orthorhombic Si5Sn (Imm2) / GFN1-xTB (tight binding) / volume: 23 Å³ per atom
4H-copper / DFT-r2SCAN / resistivity at 300 K: 2 μΩ cm [experiment: Cu (Fm-3m): resistivity = 1.67 μΩ cm (293 K, bulk)]
tetragonal Mg2NbPd3 (P4/mmm), +2% biaxial strain in the (100) plane, other dimensions held / DFT-HSE06 / lowest optical phonon at the zone centre (negative if imaginary): 75.18 cm⁻¹
Mg2AlNO2 (Cmc21) / r2SCAN+D3(BJ) (remark: doubtful) / hole mass (harmonic mean over directions): 4.584 m_e
tetragonal Al5PtRu4 (P4/mmm) / PET-OMat-S (machine-learned potential) / energy of formation: -0.7 eV per atom
rhombohedral AsIn7P2Sb4 (R3m) / DFT-PBEsol / shear modulus (Hill average): 21.96 GPa / Young's modulus (Hill average): 57.28 GPa / elastic constant C11: 80.71 GPa / elastic constant C12: 35.57 GPa / elastic constant C13: 28.55 GPa / elastic constant C33: 92.27 GPa
orthorhombic ordered Si0.5Ge0.5 (Pmma), +1.5% biaxial strain in the (010) plane / GFN1-xTB (tight binding) / energy relative to the unstrained cell: 4.550 meV/atom / mean in-plane stress, positive in tension: 2.088 GPa
trigonal CaMg2P2 (P-3m1) / DFT-PBEsol / static permittivity: 15
hexagonal Co2Cr (P6_3/mmc) / DFT (LDA) / elastic constant C33: 599.7 GPa / elastic constant C44: 124.7 GPa / Poisson's ratio (Hill average): 0.291 / longitudinal speed of sound in a polycrystal: 7.295 km/s / transverse speed of sound in a polycrystal: 3.962 km/s / elastic Debye temperature: 610.7 K
cubic GaH4Rb (F-43m), +1% biaxial strain in the (111) plane / r2SCAN+D3(BJ)-ATM / energy relative to the unstrained cell: 0.215 meV/atom / mean in-plane stress, positive in tension: 0.196 GPa
YAgSe2 (P3m1) / DFT-PBEsol / energy of formation: -1.2 eV per atom
tetragonal CdCsNaSe2 (I-4m2) / DFT-r2SCAN / density: 4.571 g/cm³ / mean distance to the nearest neighbour: 2.987 Å / lattice constant a: 4.565 Å / lattice constant c: 14.86 Å / mean distance from the Se site to its 4 nearest neighbours: 2.764 Å
tetragonal Cu2HfMgTe4 (I-42m) / mTASK / calculated band gap: 1.4 eV
hexagonal GaSiZr (P-6m2) / AM05 / density of states within about 0.2 eV of the Fermi level: 0.611 states/eV per atom / mean Fermi velocity: 5.863 10⁵ m/s
trigonal CaF6LaNa (P3), -3% biaxial strain in the (0001) plane / DFT-PBEsol / static permittivity: 10
tetragonal AgAl3Sb2Te2 (P-4m2) / DFT-r2SCAN / hole mass (harmonic mean over directions): 0.280 m_e
rhombohedral Ag3As2FrRb2 (R-3m) / DFT-r2SCAN / energy of formation: -0.4 eV per atom
Ca2ScAuO6 (Fm-3m) / DFT-r2SCAN (remark: without LO-TO splitting) / top optical phonon: 843 cm⁻¹
tetragonal AuLiPd6Pt4 (I4/mmm) / DFT-r2SCAN / density: 14.95 g/cm³ / mean distance to the nearest neighbour: 2.761 Å / lattice constant a: 3.909 Å / lattice constant c: 23.59 Å / mean distance from the Au site to its 12 nearest neighbours: 2.770 Å
orthorhombic Ca2O4Pt (Cmmm) / DFT-PBEsol / elastic Debye temperature: 413.8 K
hexagonal MnB2 (manganese diboride) (P6_3/mmc) / SevenNet-l3i5 (machine-learned potential) / lowest optical phonon at the zone centre (negative if imaginary): 106.5 cm⁻¹
rhombohedral Cd4HgS4Se (R3m) / DFT-HSE06 / calculated band gap: 1.1 eV
monoclinic AlIn3P3Sb (Pm) / DFT-r2SCAN (remark: without LO-TO splitting) / top optical phonon: 417 cm⁻¹
cubic CdO2 (Pa-3) / r2SCAN+D3(BJ) / volume: 12 Å³ per atom